First-principles data

AgBeP (space group P4/nmm)
functional: PET-OMat-S (machine-learned potential)
volume: 14.6 A^3/atom

hexagonal intermetallic CoAg (space group P-6m2)
functional: PET-OMat-S (machine-learned potential)
volume: 14.5 A^3/atom

monoclinic F3MgN3Pt3 (space group Pm), -1% (001) biaxial strain
functional: LDA
volume: 12.6 A^3/atom

monoclinic tantalum niobium oxide (TaNbO5) (space group Pm), -1% strain applied along the [001] axis
functional: LDA
volume: 13.3 A^3/atom

trigonal barium calcium fluoride (BaCa2F6) (space group P-3m1), P-3m1 atomic arrangement with 17% mixed pairs
functional: PBEsol
volume: 15.4 A^3/atom

orthorhombic AlB3N4 (space group Imm2), at 1 GPa
functional: rVV10
volume: 10.0 A^3/atom

monoclinic manganese iron gallium fluoride (MnFeGa2F10) (space group C2/m)
functional: MACE-MPA-0 (machine-learned potential)
volume: 13.6 A^3/atom

SnPbO2 (space group P4mm), -1.5% biaxial strain in the (001) plane
functional: PBE+D3(BJ)
volume: 18.4 A^3/atom